Within DFT (r2SCAN), tetragonal Mg2HfRh4Sn (P4/mmm, #123) is found to have an average QTAIM charge of Mg of 1.60 e, an average QTAIM charge of Hf of 1.66 e, an average QTAIM charge of Rh of -1.33 e and an average QTAIM charge of Sn of 0.46 e.

cubic NbCo2Zn (Fm-3m, #225) was studied in DFT (r2SCAN), where its Im ε_inter at ħω = 0.5 eV equals 16, its Im ε_inter at ħω = 0.75 eV equals 15, its Im ε_inter at ħω = 1 eV equals 19, its Im ε_inter at ħω = 1.25 eV equals 22, its Im ε_inter at ħω = 1.5 eV equals 24 and its Im ε_inter at ħω = 2 eV equals 30.

Within r2SCAN shifted to the HSE06 gap + SOC, trigonal CdAt (P-3m1, #164) is found to have a calculated E_onset − Eg of 0.21 eV, a direct optical absorption onset E_onset at 10 μm⁻¹ of 2.41 eV, a direct-transition absorption coefficient α(589 nm) of 5.2 per μm and a photovoltaic efficiency limit of a 0.5 μm film from direct optical transitions of 26.5 %.

BaAu4As2 (C2/m) was studied in r2SCAN+rVV10, where its zz component of the Ba electric-field-gradient tensor in its principal axis system equals -9.37 ×10²¹ V/m², its ηQ(Ba) equals 0.04, its abs(CQ) for Ba equals 53.5 MHz, its highest ν_NQR(Ba) equals 26.7 MHz, its zz component of the As electric-field-gradient tensor in its principal axis system equals 17.6 ×10²¹ V/m² and its ηQ(As) equals 0.23.

orthorhombic CaIrPt (Imma, #74) was studied in DFT (r2SCAN), where its average QTAIM charge of Ca equals 1.40 e, its average QTAIM charge of Ir equals -0.66 e and its average QTAIM charge of Pt equals -0.74 e.

monoclinic As2P (C2/m, #12) was studied in r2SCAN+rVV10, where its electron mass parallel to the b-axis equals 0.27 m0, its electron effective mass along a direction 25° from the reciprocal axis c* equals 0.34 m0 and its conduction-band effective mass at 4° from [10−1] equals 0.49 m0.

Within r2SCAN+rVV10 shifted to the HSE06 gap, rhombohedral Cs4ScNp3S8 (R-3m, #166) is found to have a calculated E_onset − Eg of 0.04 eV, a direct optical absorption onset E_onset at 10 μm⁻¹ of 1.99 eV, a direct-transition absorption coefficient α(589 nm) of 15 per μm and a photovoltaic efficiency limit of a 0.5 μm film from direct optical transitions of 31.0 %.

tetragonal Nb2NiOsSn2 (I-42d, #122) was studied in DFT (r2SCAN), where its effective mass of conduction electrons within the a–b plane equals 0.65 m0 and its electron effective mass along the c axis equals 1.5 m0.

Within DFT (r2SCAN), Cu2MnGe (P4/mmm) is found to have an average QTAIM charge of Cu of -0.13 e, an average QTAIM charge of Mn of 0.66 e and an average QTAIM charge of Ge of -0.40 e.

Within r2SCAN+rVV10 shifted to the HSE06 gap, Tl2CdUS4 (P2/m) is found to have a refractive index nearly perpendicular to (100) at a wavelength of 589 nm of 2.73, a refractive index (589 nm, 7° from c) of 2.87 and a refractive index n along [010] at λ = 589 nm of 2.94.

IrGaAl4 (I41/amd) was studied in DFT (r2SCAN), where its σ_abs/V for a small spherical nanoparticle in water at λ = 400–700 nm equals 17 μm²/μm³ and its σ_abs/V for a small spherical nanoparticle in water at λ = 700–1350 nm equals 6.1 μm²/μm³.

rhombohedral Cs3InU3S8 (R-3m, #166) was studied in r2SCAN+rVV10, where its density of states at the Fermi level with spin-orbit coupling equals 0.27 per eV per atom.